First-principles data

According to r²SCAN, the (10-12) surface of hexagonal Ti3Nb2Ge3 (P63/mcm, No. 193) has a vacuum work function of 4.25 eV.

According to r²SCAN, orthorhombic TlO(OH) (Pmn21, No. 31) has a ΔEf of -0.89 eV/atom.

At the diffusion Monte Carlo on cohesion (with LDA's fixed nodes) level, pyrite-type MgSe2 shows a cohesive energy E_coh from diffusion quantum Monte Carlo of 3.24 eV/atom.

At the r²SCAN level, Na3TlF6 (P21/c) shows a D_calc of 4.64 g/cm³, an E_hull (compound itself excluded from the hull) of 7 meV atom⁻¹ and a cohesive energy Ec of 3.67 eV/atom.